Calculated properties

Task: estimate the PBEsol result for a (100) film of YZrAs (about 8 Å thick (on the ordered crystal's own axes), with Dy for the outermost Y).
Answer: average nearest-neighbour interatomic distance 2.838 Å, distance between the outermost atomic planes 6.316 Å and nearest-neighbour distance from a substitution site to the rest of the slab 2.937 Å

Task: estimate the r²SCAN result for the monoclinic TaMo (010) surface (space group C2/m, no. 12) (9.0 Å film).
Answer: average nearest-neighbour interatomic distance 2.686 Å, z_max − z_min of the slab's atomic positions 6.729 Å and separation of the closest pair of atoms 2.648 Å

Q: What does HSE06 give for the (010) surface of Cd3ZnS3Se (space group Cm) (6.1 Å film)?
A: The average nearest-neighbour interatomic distance is 2.418 Å, the z_max − z_min of the slab's atomic positions is 4.578 Å and the separation of the closest pair of atoms is 2.265 Å.

Q: What does PBEsol give for the orthorhombic AuSb (001) surface (space group Pnma, no. 62) (11.2 Å film)?
A: The average nearest-neighbour interatomic distance is 2.738 Å, the z_max − z_min of the slab's atomic positions is 9.059 Å and the separation of the closest pair of atoms is 2.684 Å.

Task: estimate the PBEsol result for the cubic ordered CoGa0.5Al0.5 (110) surface (space group Fm-3m, no. 225) (6.0 Å film).
Answer: average nearest-neighbour interatomic distance 2.412 Å, z_max − z_min of the slab's atomic positions 4.273 Å and separation of the closest pair of atoms 2.365 Å

Q: What does r²SCAN give for the (111) surface of Hf2Ru6C (space group Fm-3m) (4.6 Å film)?
A: The average nearest-neighbour interatomic distance is 2.161 Å, the z_max − z_min of the slab's atomic positions is 2.179 Å and the separation of the closest pair of atoms is 2.016 Å.

Task: estimate the HSE06 result for the tetragonal PbSn4S5 (100) surface (space group I4, no. 79) (9.1 Å film).
Answer: average nearest-neighbour interatomic distance 2.612 Å, z_max − z_min of the slab's atomic positions 8.431 Å and separation of the closest pair of atoms 2.528 Å

Task: estimate the r²SCAN result for the orthorhombic Nb5Ru6Pd (001) surface (space group Immm, no. 71) (19.1 Å film).
Answer: average nearest-neighbour interatomic distance 2.623 Å, z_max − z_min of the slab's atomic positions 17.58 Å and separation of the closest pair of atoms 2.476 Å